## In7As2Sb5 (space group C2/m), neutral In monovacancy (site 1 of 4), 42-atom host supercell
optPBE-vdW results
near-Fermi-level density of states (DOS, window half-width ≈ 0.4 eV): 0.437 states/eV per atom

## α-MoB2, Sb-on-Mo substitution, on 1 of 18 sublattice sites
HSE06 results
near-Fermi-level density of states (DOS, window half-width ≈ 0.4 eV): 0.368 states/eV per atom

## La2Pd4InGe3 (space group P-4m2)
TM results
near-Fermi-level density of states (DOS, window half-width ≈ 0.4 eV): 0.592 states/eV per atom

## CrPt7 (space group Fm-3m), Fe substituting for Pt (next to 12 Pt), 3.57% Fe
mBEEF results
near-Fermi-level density of states (DOS, window half-width ≈ 0.4 eV): 1.118 states/eV per atom
DOS spin polarization near EF: 24.25 %
net spin magnetization integrated over the cell: 18.58 μ_B
highest spin moment of any atom: 3.505 μ_B

## TiNb3 (space group Fm-3m), neutral Nb monovacancy (next to 4 Nb and 4 Ti), 32-atom host supercell
r²SCAN+SOC results
near-Fermi-level density of states (DOS, window half-width ≈ 0.4 eV): 1.470 states/eV per atom

## Zr2AgAl (space group P4/mmm)
vdW-DF3-opt1 results
near-Fermi-level density of states (DOS, window half-width ≈ 0.4 eV): 0.782 states/eV per atom

## Ba2Au3Ge (space group Pmm2), neutral Ge antisite on the Au site (next to 1 Au and 2 Ge), 24-atom host supercell
PBEsol results
near-Fermi-level density of states (DOS, window half-width ≈ 0.4 eV): 0.513 states/eV per atom

## ordered Sn0.5Ge0.5 (space group P-4m2), Sb-on-Ge substitution (next to 2 Ge and 2 Sn), on 1 of 16 sublattice sites
LDA results
near-Fermi-level density of states (DOS, window half-width ≈ 0.4 eV): 0.143 states/eV per atom

## Sc3C2Sb (space group P63/mmc), neutral Sb antisite on the Sc site (3-fold site), 36-atom host supercell
r²SCAN+SOC results
near-Fermi-level density of states (DOS, window half-width ≈ 0.4 eV): 0.379 states/eV per atom

## TiRu2NiAl2 (space group P4mm), Mo-on-Ti substitution, on 1 of 4 sublattice sites
vdW-DF-cx results
near-Fermi-level density of states (DOS, window half-width ≈ 0.4 eV): 0.561 states/eV per atom

## IrAl3 (space group P63/mmc), Hg-on-Al substitution (3-fold site), 4.17% Hg-doped
HSE06 results
near-Fermi-level density of states (DOS, window half-width ≈ 0.4 eV): 0.144 states/eV per atom

## rock-salt ScS (space group Fm-3m), Se substituting for S, 12.5% Se
r2SCAN results
near-Fermi-level density of states (DOS, window half-width ≈ 0.4 eV): 0.487 states/eV per atom